First-principles data

V₃WCr intermetallic (C2/m, #12); r2SCAN meta-GGA; nearest neighbours (V–Cr): 2.54 Å; nearest neighbours (V–V): 2.56 Å; nearest neighbours (W–Cr): 2.59 Å
La₂Ag₄GaAl₃ intermetallic (P-4m2, #115); r2SCAN meta-GGA; nearest neighbours (Ag–Al): 2.57 Å; nearest neighbours (Ag–Ga): 2.63 Å; nearest neighbours (La–Ag): 3.39 Å
cesium thallium ruthenium oxide CsTlRu₂O₈ (C2/m, #12); r2SCAN meta-GGA; nearest neighbours (Ru–O): 1.72 Å; nearest neighbours (Tl–O): 2.75 Å; nearest neighbours (Cs–O): 3.09 Å
lithium protactinium platinum phosphide LiPaPt₂P₂ (P-3m1, #164); r2SCAN meta-GGA; nearest neighbours (Pt–P): 2.37 Å; nearest neighbours (Li–Pt): 2.84 Å; nearest neighbours (Pa–P): 2.98 Å
zinc molybdenum oxide ZnMo₂O₇ (P2₁, #4); r2SCAN meta-GGA; nearest neighbours (Mo–O): 1.69 Å; nearest neighbours (Zn–O): 1.90 Å
YbAu2 (I4/mmm); r2SCAN meta-GGA; nearest neighbours (Au–Au): 3.00 Å; nearest neighbours (Yb–Au): 3.02 Å
Y₃RuRh₂ intermetallic (Cmmm, #65); r2SCAN meta-GGA; nearest neighbours (Y–Ru): 2.93 Å; nearest neighbours (Y–Rh): 2.94 Å
Mn₂Rh₃In intermetallic (Cmmm, #65); r2SCAN meta-GGA; nearest neighbours (Mn–Rh): 2.63 Å; nearest neighbours (Rh–In): 2.68 Å